First-principles data

ωB97M-V//ωB97X-D3(BJ) run on dissociation of gas-phase ZnBrI⁺ into ZnI⁺ and Br (remark: not checked against measurements) finished: dissociation energy D_0 = 2.20 eV